formula, symmetry, theory, formation enthalpy [eV/atom]
B₂C₄Hf₃Sc₂, No. 166, DFT-r2SCAN, -0.91
Eu₂Si, No. 62, DFT-r2SCAN, -0.54